2H-WSe$_{2}$, biaxially strained by +0.5% in the (0001) plane / LDA / frequency of the lowest Γ-point optical mode (negative values denote imaginary frequencies): 24.49 cm-1 / mean clamped-ion dielectric constant: 12.93 / direction-averaged n(0): 3.596 [measured: unstrained WSe2 (P63/mmc): refractive index 4.5 (at 589 nm, only one index listed)]
Co2GeSi [P4/mmm] / PET-OMat-S (machine-learned potential) / frequency of the lowest Γ-point optical mode (negative values denote imaginary frequencies): 81.44 cm-1